First-principles data

L12-ordered CuAu3
functional: RPBE
remark: not checked against measurements
ρ₀λ product (constant mean free path approximation): 10.3 ×10⁻¹⁶ Ω m²

a-InGaZnO4 cooled at a rate of 3 × 10¹² K/s, Ga atom (bonded to 4 O; 3.36 Å from the defect) at an O vacancy (charge +2; the missing O was bonded to 1 In, 1 Ga and 2 Zn; nearest metals Zn at 2.1 Å, Zn at 2.2 Å, Ga at 2.2 Å, In at 2.3 Å and Ga at 2.9 Å)
functional: r²SCAN
remark: not checked against measurements; a learned potential made the glass; without the cell's charged background, about 0.2 eV higher per unit of positive charge; with the core hole its sign may differ
initial-state ΔBE(Ga 1s) vs. the Ga mean in the defect-free film: 0.57 eV
initial-state Ga 1s core-level binding energy shift relative to the same atom in the defect-free structure: 0.51 eV

bare α-Al2O3 (0001) substrate, surface Al atom (bonded to 3 O, and to C of the adsorbate; 0.5 Å above the adsorbate-free surface's top heavy atom) beside reacted ZrCp(NMe2)3 (split into C6H18N3Zr (on Al and O) and C5H5 (on Al)), 0.73 nm⁻² coverage
functional: PBEsol ΔSCF on r²SCAN+rVV10 geometries
remark: its lab check passed, but had no case like this; other products may be lower
ΔE_B(Al 2p3/2) relative to the substrate line: -1.08 eV

RuAl [Pm-3m], S migration by the interstitial mechanism, under 1 bar of S2, as if the solution stayed dilute and no compound formed
functional: RPBE + harmonic transition-state theory on rescaled r²SCAN geometries and vibrations
remark: not checked against measurements
common logarithm of the permeability coefficient in atoms per metre per second at 100 °C: -29.5
common logarithm of the permeability coefficient in atoms per metre per second at 400 °C: -8.4
common logarithm of the permeability coefficient in atoms per metre per second at 800 °C: 1.4

LuNi2Si2 [I4/mmm], at the r2SCAN equilibrium geometry
functional: HSE06 + Boltzmann transport with a constant mean free path
remark: not checked against measurements
transverse orbital magnetoresistance ratio averaged over three axes for field times mean free path of 100 T nm: 0.83 %
transverse orbital magnetoresistance ratio averaged over three axes for field times mean free path of 1000 T nm: 22 %
longitudinal orbital magnetoresistance Δρ/ρ at Bℓ = 100 T nm, averaged over three axes: 0.44 %
longitudinal orbital magnetoresistance Δρ/ρ at Bℓ = 1000 T nm, averaged over three axes: 12 %

amorphous Si3N4 with 4.3 NH2 and 4.3 NH per nm², RuO4 adsorbed on a full inhibitor layer of octylphosphonic acid (bound by OctPO3H2 + NH2* → PC8H18O3* + NH3; 4.3 per nm²), 1.16 nm² cell, gas at 10 Pa
functional: transition-state theory on optB88-vdW//r²SCAN+rVV10
remark: not checked against measurements; one patch of a glass that a learned potential made; the slab has a lower form; with estimated vibrations
log10(θ) at adsorption-desorption equilibrium for the intact molecule, 250 °C, reactions ignored: -7.6

the aqueous oxidation of the Si-Si bond of Si(AsH2)(SiH3)(OH)-SiH3 (a cluster model of silicon with arsenic) by HO2⁻, 3 further explicit waters, etchant at 1 mol/L, multistep oxidation
functional: ωB97M-V/C-PCM//B3LYP-D4
remark: this method missed its lab check
free energy of activation ΔG_act (25 °C, max. rise from reactants or any prior minimum): 28.3 kJ mol⁻¹
log10 of the per-bond transition state theory rate in s⁻¹ at 25 °C in 1 M etchant: 7.8

two hcp ruthenium(10-10) electrodes joined by 6.9 oxygen atoms per square nanometre, bottom-up layer sequence, 0° between close-packed rows
functional: r²SCAN
remark: this method missed its lab check; an idealized interface; the parted faces rebuild
W_sep (weakest cleavage plane): 4.02 J m⁻²

amorphous SiO2 with 4.1 Si-CH3 per nm², one impact of a neutral 25 eV Ar atom, incident along the normal, aimed at a point 0.1 Å from the highest Si atom, on a line that passes 1.28 Å from H 1.7 Å above the top and 1.40 Å from C 0.8 Å above the top, slab at 0 K, depths below the host's highest atom, negative above it
functional: r²SCAN molecular dynamics
remark: one trajectory, not a mean; a learned potential made the glass
projectile depth in the 1.2 fs snapshot: -4.39 Å
projectile depth in the 7.1 fs snapshot: -3.74 Å
projectile depth in the 13 fs snapshot: -3.10 Å
projectile depth in the 19.1 fs snapshot: -2.45 Å
projectile depth in the 25.5 fs snapshot: -1.81 Å
projectile depth in the 34.3 fs snapshot: -1.12 Å

gaseous SnCl2(OH2)⁺, doublet, cation of: aquadichlorotin
functional: ωB97X-D3(BJ)
distance from the tin centre to a ligand chlorine atom: 2.275 Å
r(Sn-O): 2.214 Å
θ(Cl–Sn–Cl): 118 °
θ(Cl–Sn–O): 94 °

wurtzite ZnO, complex of a zinc vacancy and an aluminum dopant on a zinc site, charge +1, spin 1, about Cs symmetry, nucleus: O with 4 Zn at 1.95 to 1.98 Å, 3.03 Å from the atom with the most spin, mean of 2 alike
functional: PBEsol on HSE06 geometries
isotropic part of the ¹⁷O hyperfine tensor: -0.39 MHz
¹⁷O anisotropic hfi parameter (A∥ − a)/2: -3.09 MHz
electric quadrupole interaction constant eQV_zz/h of O-17: -0.56 MHz
net spin within the atom's Voronoi cell: 0.043 electrons

Cd-doped monoclinic Hf0.5Zr0.5O2 (P21/c) with Cd on 9.38% of cation sites and charge-compensating vacancies on 4.69% of O sites, zero external stress, random alloy modelled by one Zr15Hf14Cd3O61 SQS
functional: r²SCAN+rVV10
average QTAIM atomic charge of Cd: 1.33 e
average QTAIM atomic charge of Hf: 2.71 e
average QTAIM atomic charge of Zr: 2.68 e
average QTAIM atomic charge of O: -1.35 e

Ru lattice-matched in-plane to an Pd(100) substrate
functional: RPBE
remark: the same calculation in r2SCAN+rVV10 missed its lab check on wetting; the slab's magnetism may be an artefact
overlayer-to-subsurface energy difference per atom, E_sub − E_surf, for the first ML capped by one substrate layer: -0.79 eV

Si(100)-(2×1):Cl with one Cl on each dimer atom, etch step (*Si)2(*SiCl)GeCl → the surface without it + GeCl2(g) (GeCl2 leaving, with its neighbour's Cl; Ge in place of the reacting Si atom), periodic surface cell, 1.18 nm² in area
functional: RPBE//r²SCAN+rVV10
remark: r2SCAN+rVV10 missed its lab check on barriers; a spin crossing wasn't calculated; for the first to leave a perfect terrace; the products lie above the transition state; the saddle covers only part of the step
energy barrier: 3.50 eV

Al(C2H5)Cl2 adsorbed on Al/Co-terminated CoAl(110)
functional: rev-vdW-DF2
remark: this method missed its lab check; some starts fell apart, so it may be short-lived
chemisorption or physisorption energy (negative if bound): -1.86 eV
E_f (vs. Al(s), CH4(g), HCl(g), H2(g)): -2.62 eV

gas-phase dissociative electron attachment e⁻ + TaMeCl2 → TaMeCl⁻ + Cl
functional: r²SCAN-D4//ωB97X-D3(BJ)
remark: not checked against measurements; a ground state's spin is unsure
thermochemical threshold E_th(0 K): 4.29 eV

monoclinic HfO2, Fe(i) migration, path: the lowest for long-range travel, charge +3
functional: r²SCAN
remark: a change of spin could lower the barrier; a rival form or path lies close; the supercell may bias an open shell's anisotropy; not checked against measurements
lowest principal value of the migration dipole tensor, P_saddle − ⟨P_ground⟩ with the ground state averaged over its orientations (positive when it dilates the lattice): 1.1 eV
intermediate principal component of the activation elastic dipole, saddle point minus orientation-averaged ground state (positive if it expands the crystal): 8.3 eV
highest principal value of the activation elastic dipole tensor (saddle point minus orientation-averaged ground state, positive for expansion): 19.7 eV

rutile SnO2 [P42/mnm], Zr on Sn's site, in the growth that favours it most, with chemical potentials relative to the elements of -5.63 eV for Zr and 0 eV for Sn
functional: r²SCAN with HSE06 band edges
remark: not checked against measurements
defect formation energy of the 0 charge state for E_F at the valence band edge: 0.43 eV
formation energy ΔE_f with the Fermi level at the center of the bandgap: 0.43 eV

gas-phase dissociative electron attachment e⁻ + Si(SiMe3)Cl3 → Si(SiMe3)Cl2 + Cl⁻
functional: ωB97M-V//ωB97X-D3(BJ)
remark: not checked against measurements
thermochemical threshold E_th(0 K): 1.09 eV

MoSi2 [I4/mmm], interstitial Mo
functional: r²SCAN + defect scattering theory
remark: not checked against measurements; only the initial slope, as a whole at.% may add far less; a host atom left its site as it relaxed; may not be converged with the cell's size
direction-averaged residual resistivity per atomic percent in the dilute limit: 202 μΩ cm per at.%
dilute-limit defect resistivity per at.% for current along a: 163 μΩ cm per at.%
Δρ_0,c per at.% in the dilute limit: 280 μΩ cm per at.%

amorphous In-Ga oxide (In:Ga = 1:1), Ga atom (neighbours O at 1.84, 1.95, 1.97, 1.98 and 2.02 Å; nearest metal Ga at 2.82 Å; 2.48 Å from the defect) at an O vacancy (charge +2; the missing O was bonded to 1 In and 3 Ga; nearest metals In at 2.0 Å, Ga at 2.3 Å, Ga at 2.5 Å, Ga at 2.6 Å and Ga at 2.9 Å)
functional: LAK on r²SCAN geometries
remark: such values missed their lab check; a learned potential made the glass
⁷¹Ga quadrupole coupling constant (C_Q): 25.5 MHz
quadrupolar asymmetry parameter η_Q: 0.68

gaseous CuH
functional: PBE0-D3(BJ)
dipole moment: 2.61 D
ε_HOMO: -6.66 eV
computed frontier orbital energy gap: 4.70 eV
E_ZPVE: 11.7 kJ mol⁻¹
entropy at 298 K and standard pressure: 196 J/(mol K)
calculated harmonic wavenumber of the strongest IR absorption band: 1954 cm^-1

bond scission of adsorbed SiHCl that gives SiH* and Cl* on iridium (111)
functional: harmonic transition-state theory on rev-vdW-DF2
remark: this method missed its lab check on barriers
200 °C forward rate constant, log10(k/s⁻¹): 11.3
300 °C forward rate constant, log10(k/s⁻¹): 11.6
400 °C forward rate constant, log10(k/s⁻¹): 11.7
log10 of the reverse rate constant in s⁻¹ at 300 °C, per site at unit coverages: 9.7

2H-WSe2 [P63/mmc], Ir on W's site, in the growth that favours it most, with chemical potentials relative to the elements of -0.22 eV for Ir and -0.81 eV for W
functional: r²SCAN+rVV10 with HSE06 band edges
remark: not checked against measurements
defect formation energy of the +1 charge state for E_F at the valence band edge: 2.01 eV
defect formation energy of the 0 charge state for E_F at the valence band edge: 2.68 eV
defect formation energy of the -1 charge state for E_F at the valence band edge: 3.60 eV
formation energy ΔE_f with the Fermi level at the center of the bandgap: 2.68 eV